orthorhombic tantalum dioxide (Pbca, No. 61)
functional: MACE-MPA-0 (machine-learned potential)
E − E(I41/a): 42.27 meV atom⁻¹

orthorhombic titanium niobium oxide TiNbO$_4$ (Cmmm, No. 65)
functional: LAK
remark: doubtful: it includes the strain energy of another functional's geometry
E − E(I41/a): -103.7 meV atom⁻¹